Simulation summary

| Compound | Space group | System | Theory | Result |
|---|---|---|---|---|
| CaO3Ti | Imma | n-type conduction | r2SCAN + SOC | Seebeck coefficient at 300 K (doping 1e+18 per cm³) -576 μV/K; Seebeck coefficient at 300 K (doping 1e+19 per cm³) -380 μV/K; Seebeck coefficient at 300 K (doping 1e+20 per cm³) -202 μV/K; Seebeck coefficient at 300 K (doping 1e+21 per cm³) -88 μV/K |
| AsPd6Sn2 | P-62m | - | r2SCAN | superconducting temperature at other mu star (0.10) 0.00 K; superconducting temperature at other mu star (0.16) 0.00 K |